DFT results

At the PBEsol on r2SCAN+rVV10 geometries level, a free-standing (001) film of 6 cation layers cut from monoclinic (P21/c) HfO2 (2×1 cell, bare, doped with 2 Lu for Hf and 1 O vacancy per 53 Å² cell, dopants in the second cation layer) (remark: the same calculation in r2SCAN+rVV10 missed its lab check; includes a move of the O vacancy to the surface) shows a Lu segregation energy from the middle of the slab, negative values favourable of -0.473 eV per Lu.